Simulation summary

Calculations on LaHO2 (P21/m) with HSE06 yield a calculated band gap E_g of 5.4 eV.
Calculations on orthorhombic YInS₃ (Pnma, #62) with HSE06 yield a calculated band gap E_g of 2.6 eV.
Calculations on cubic NiPd₂Zn (Fm3̄m, #225) with HISS yield a calculated band gap E_g of 0.0 eV.
Calculations on trigonal MoCl₆ (P3̄1m, #162) (at 1.5 GPa) with PBE0 yield a calculated band gap E_g of 2.5 eV.